Calculated properties

Formula	Space group	System	Theory	Remark	Calculated E_g (direct) [eV]
Li2O	P42/mnm	(001) surface, 9.2 Å film	HSE	-	4.440
Rb3OI	P63/mmc	-	HSEsol+SOC	-	2.016
CaSb2O4	C2/m	nanosheet, 1L	LDA	-	3.094
rubidium monoxide(11-20) slab	R-3m	film thickness 6.3 Å	AM05	doubtful: the cells may differ in a second way, such as a distortion that only some of them made, so their differences needn't come from the stated change	1.238